Computed values

Nb₃O₇Cl (Pnma, #62) by DFT (r2SCAN) => high-frequency relative permittivity 5.08, lowest optical phonon frequency 47 cm-1, highest phonon frequency at Γ with the non-analytical term correction 1003 cm-1, width of the negative-permittivity region between 770 and 1250 cm⁻¹ 50 cm-1
CaUO₄ (calcium uranate) (R-3m, #166) by hybrid DFT (HSE06) => computed band gap E_g 3.8 eV